DFT results

In the lab, Ge (Fd-3m) shows a surface energy of 1.06 J/m² ({111} implied). When the (0001) Ge surface in #194 (17.4-Å-thick slab) is calculated with PET-OMAD-S (machine-learned potential), the surface energy is 0.38 J m-2.
When the (100) surface of Sn2SSe in Pmn21 (4.1 Å film) is calculated with SevenNet-0 (machine-learned potential), the surface energy is 0.17 J m-2.
When the (112̄0) GaIn₂PAs₂ surface in #156 (4.2-Å-thick slab) is calculated with SevenNet-0 (machine-learned potential), the surface energy is 0.40 J m-2.
We ran WC on the (100) NiPtGe₂ surface in #31 (5.4-Å-thick slab) (remark: doubtful: it includes the strain energy of another functional's geometry) and found that its surface energy is 1.47 J m-2.
We ran r²SCAN on the (112̄0) Si₃C surface in #156 (5.1-Å-thick slab) and found that its surface energy is 1.06 J m-2.
When the (0001) rh-In₂O₃ surface (4.9-Å-thick slab) is calculated with PBE+D3(BJ) (remark: doubtful: it includes the strain energy of another functional's geometry), the surface energy is 1.41 J m-2.
When the (001) ordered Hf₀.₅Ti₀.₅Si₂ surface in #13 (4.2-Å-thick slab) is calculated with PBEsol, the surface energy is 2.14 J m-2.
We ran PET-MAD-S 1.6 (machine-learned potential) on the (001) Rh₃Te₄ surface in #12 (11.8-Å-thick slab) and found that its surface energy is 1.12 J m-2.
When the (100) Cu₂LaGe₂ surface in #139 (4.2-Å-thick slab) is calculated with rev-vdW-DF2 (remark: doubtful: it includes the strain energy of another functional's geometry), the surface energy is 1.37 J m-2.
We ran LDA on the (112̄0) ordered HgS₀.₅Te₀.₅ surface in #160 (4.4-Å-thick slab) (remark: doubtful: it includes the strain energy of another functional's geometry) and found that its surface energy is 0.20 J m-2.
We ran PBEsol on the (101̄0) SrLi₄P₂ surface in #166 (3.7-Å-thick slab) and found that its surface energy is 0.88 J m-2.
We ran PBEsol on the (100) surface of InGaAlAs3 in Imm2 (4.1 Å film) and found that its surface energy is 0.56 J m-2.